First-principles data

[DFT (r2SCAN)] Ho3O4I (No. 63) (remark: 4f moments left out): magnetic moment = 0.00 μB/atom